Simulation summary

Task: estimate the PET-OMAD-S (machine-learned potential) result for TlPbBr3 (Pm-3m).
Answer: lowest q = 0 optical phonon frequency ν_opt (minus sign if imaginary) -46.20 cm-1